DFT results

crystal	system	functional	remark	result
cubic SrTiO3 (Pm-3m) with Cl on 4.17% of the O sites (2.1×10²¹ cm⁻³)	periodic array of neutral dopants, at the undoped r2SCAN lattice, no spin-orbit coupling	TASK on r2SCAN geometries	the same calculation in HSE06 missed its lab check; forms that distort the whole host were lower; the Fermi level is uncertain	E$_{F}$ relative to the VB edge 3.020 eV
Zn$_{2}$SnO$_{4}$ (P$_{4122}$) with Ga at 1.5×10²¹ cm⁻³ on 6.25% of Zn sites	periodic array of neutral dopants, site beside 6 O, at the undoped r2SCAN lattice, site symmetry 2, no spin-orbit coupling	LAK on r2SCAN geometries	the same calculation in HSE06 missed its lab check; another form is close in energy, and other methods may prefer it	E$_{F}$ relative to the VB edge 3.592 eV; optical band gap widening 1.324 eV; electron conductivity effective mass 0.467 m0; ħω_p 2.13 eV
α-Ga$_{2}$O$_{3}$ (R-3c) doped with Sn on 1.56% of the Ga sites (6.5×10²⁰ cm⁻³)	periodic array of neutral dopants, at the undoped r2SCAN lattice, no spin-orbit coupling	LAK on r2SCAN geometries	the same calculation in HSE06 missed its lab check	E$_{F}$ relative to the VB edge 4.648 eV; electron conductivity effective mass 0.380 m0; ħω_p 1.53 eV
F-43m InSb host with sulfur incorporated at 3.12% of the antimony lattice positions (4.5×10²⁰ cm⁻³)	periodic array of neutral dopants, at the undoped r2SCAN+rVV10 lattice, no spin-orbit coupling	r2SCAN	the same calculation in HSE06 missed its lab check; the Fermi level is uncertain; the doped cell's gap is inverted; the sampled k-points may miss some valleys	E$_{F}$ relative to the VB edge 1.027 eV; optical band gap widening 0.995 eV
Zn$_{2}$SnO$_{4}$ (P$_{4122}$) with H at 1.5×10²¹ cm⁻³ on 3.12% of O sites	periodic array of neutral dopants, site beside 3 Zn and 1 Sn, at the undoped r2SCAN lattice, site symmetry 1, no spin-orbit coupling	r2SCAN	the same calculation in HSE06 missed its lab check; the Fermi level is uncertain	E$_{F}$ relative to the VB edge 3.358 eV; optical band gap widening 1.346 eV
cubic SrTiO3 (Pm-3m) with Cl on 2.08% of the O sites (1.0×10²¹ cm⁻³)	periodic array of neutral dopants, at the undoped r2SCAN lattice, no spin-orbit coupling	TASK on r2SCAN geometries	the same calculation in HSE06 missed its lab check; forms that distort the whole host were lower	E$_{F}$ relative to the VB edge 2.970 eV; electron conductivity effective mass 0.767 m0; ħω_p 1.37 eV
fluorine-doped Ga$_{2}$O$_{3}$ in the α (R-3c) phase (F on 4.17% of O sites, 2.6×10²¹ F atoms per cm³)	periodic array of neutral dopants, at the undoped r2SCAN lattice, no spin-orbit coupling	r2SCAN	the same calculation in HSE06 missed its lab check	E$_{F}$ relative to the VB edge 5.187 eV; electron conductivity effective mass 0.537 m0; ħω_p 2.58 eV
wurtzite-structure CdS (P6₃mc) with an I concentration of 1.2×10²¹ cm⁻³, i.e. 6.25% of the S replaced	periodic array of neutral dopants, at the undoped r2SCAN+rVV10 lattice, no spin-orbit coupling	HSE06 on r2SCAN geometries	this method missed its lab check	E$_{F}$ relative to the VB edge 3.453 eV; optical band gap widening 1.495 eV; electron conductivity effective mass 0.478 m0; ħω_p 1.90 eV
SnO$_{2}$ (P42/mnm) doped on the Sn site at an atomic ratio P/(P + Sn) = 2.08% (5.7×10²⁰ cm⁻³)	periodic array of neutral dopants, at the undoped r2SCAN lattice, no spin-orbit coupling	TASK on r2SCAN geometries	the same calculation in HSE06 missed its lab check	E$_{F}$ relative to the VB edge 3.300 eV; optical band gap widening 0.775 eV; electron conductivity effective mass 0.355 m0; ħω_p 1.49 eV
cubic BN (F-43m) with Si on 3.12% of the B sites (2.7×10²¹ cm⁻³)	periodic array of neutral dopants, at the undoped r2SCAN lattice, no spin-orbit coupling	HSE06 on r2SCAN geometries	this method missed its lab check	E$_{F}$ relative to the VB edge 6.274 eV; electron conductivity effective mass 0.427 m0; ħω_p 2.93 eV
F-43m phase of BP with C-for-B substitution at 6.25% of the B positions (doping level 2.7×10²¹ cm⁻³)	periodic array of neutral dopants, at the undoped r2SCAN lattice, no spin-orbit coupling	TASK on r2SCAN geometries	the same calculation in HSE06 missed its lab check; the Fermi level is uncertain	E$_{F}$ relative to the VB edge 1.866 eV
Hf-doped MgZnO$_{2}$ (Pmc2₁), 6.25% Hf_Mg, 1.3×10²¹ cm⁻³	ordered alloy, periodic array of neutral dopants, at the undoped r2SCAN lattice, no spin-orbit coupling	LAK on r2SCAN geometries	the same calculation in HSE06 missed its lab check	E$_{F}$ relative to the VB edge 4.303 eV; optical band gap widening 1.476 eV; electron conductivity effective mass 0.603 m0; ħω_p 2.46 eV
chlorine-doped Ga$_{2}$O$_{3}$ in the α (R-3c) phase (Cl on 2.08% of O sites, 1.3×10²¹ Cl atoms per cm³)	periodic array of neutral dopants, at the undoped r2SCAN lattice, no spin-orbit coupling	LAK on r2SCAN geometries	the same calculation in HSE06 missed its lab check	E$_{F}$ relative to the VB edge 5.121 eV; electron conductivity effective mass 0.441 m0; ħω_p 2.01 eV
Ce-doped MgZnO$_{2}$ (Pmc2₁), 12.5% Ce_Mg, 2.6×10²¹ cm⁻³	ordered alloy, periodic array of neutral dopants, at the undoped r2SCAN lattice, no spin-orbit coupling	r2SCAN	the same calculation in HSE06 missed its lab check; the Fermi level is uncertain	E$_{F}$ relative to the VB edge 4.142 eV; optical band gap widening 1.509 eV
GaAlAs2 (P-4m2) with Si on 12.5% of the Al sites (1.4×10²¹ cm⁻³)	ordered alloy, periodic array of neutral dopants, at the undoped r2SCAN lattice, no spin-orbit coupling	r2SCAN	the same calculation in HSE06 missed its lab check; the sampled k-points may miss some valleys	E$_{F}$ relative to the VB edge 1.933 eV; optical band gap widening 0.437 eV; electron conductivity effective mass 0.374 m0; ħω_p 2.25 eV
GaSb (F-43m) with Sn on 1.56% of the Ga sites (2.7×10²⁰ cm⁻³)	periodic array of neutral dopants, at the undoped r2SCAN+rVV10 lattice, no spin-orbit coupling	LAK on r2SCAN geometries	the same calculation in HSE06 missed its lab check; the sampled k-points may miss some valleys	E$_{F}$ relative to the VB edge 1.086 eV; optical band gap widening 0.364 eV; electron conductivity effective mass 0.167 m0; ħω_p 1.51 eV
cubic ZnS:Br (F-43m) with Br_S on 3.12% of S sites, 8.0×10²⁰ cm⁻³	periodic array of neutral dopants, at the undoped r2SCAN lattice, no spin-orbit coupling	r2SCAN	the same calculation in HSE06 missed its lab check; the Fermi level is uncertain; the sampled k-points may miss some valleys	E$_{F}$ relative to the VB edge 3.695 eV; optical band gap widening 1.096 eV
InSb (F-43m) with Se on 1.56% of the Sb sites (2.3×10²⁰ cm⁻³)	periodic array of neutral dopants, at the undoped r2SCAN+rVV10 lattice, no spin-orbit coupling	TASK on r2SCAN geometries	the same calculation in HSE06 missed its lab check; the Fermi level is uncertain; the sampled k-points may miss some valleys	E$_{F}$ relative to the VB edge 1.285 eV; optical band gap widening 0.945 eV
α-Ga2O3 (R-3c) with Sn on 3.12% of the Ga sites (1.3×10²¹ cm⁻³)	periodic array of neutral dopants, at the undoped r2SCAN lattice, no spin-orbit coupling	LAK on r2SCAN geometries	the same calculation in HSE06 missed its lab check	E$_{F}$ relative to the VB edge 5.005 eV; electron conductivity effective mass 0.444 m0; ħω_p 2.01 eV